DFT results

With HSE06, we obtain for Ga on Al's site next to Hf on Al's site in α-Al2O3 (R-3c) (charge 0, spin 1/2, about C3 symmetry, nucleus: Al with 6 O at 1.80 to 2.00 Å, 3.79 Å from the atom with the most spin, mean of 3 alike) (remark: this charge is never the stable one) a quadrupole coupling eQVzz/h of ²⁷Al of -5.01 MHz, a field-gradient asymmetry η of 0.84, a net spin on the atom (in its Voronoi cell) of 0.003 electrons, a net s spin on the atom (in its PAW sphere) of 0.001 electrons, a net p spin on the atom (in its PAW sphere) of 0.001 electrons and a net d spin on the atom (in its PAW sphere) of 0.001 electrons.
Calculations on a defect pair of a Ga substitutional on Al and a missing N atom in wurtzite AlN (charge 0, spin 1/2, about C1 symmetry, nucleus: Al with 3 N at 1.89 to 1.91 Å, 2.96 Å from the atom with the most spin) with PBEsol on HSE06 geometries yield a quadrupole coupling eQVzz/h of ²⁷Al of 9.96 MHz and a net spin on the atom (in its Voronoi cell) of 0.086 electrons.